DFT results

## m-Hf<sub>0.5</sub>Zr<sub>0.5</sub>O<sub>2</sub> (-111) slab in vacuum (P21/c, 6 cation layers), Hf/Zr alternating planes, bare surfaces, 2 Sm_Hf and 1 V_O per 44 Å² cell, dopants in the central layers
r2SCAN+rVV10 results
remark: not checked against measurements
energy of solution of Sm from cubic bixbyite Sm<sub>2</sub>O<sub>3</sub>, releasing monoclinic HfO<sub>2</sub>: 0.788 eV per Sm
size of the change in the vacuum-level discontinuity caused by doping: 0.54 eV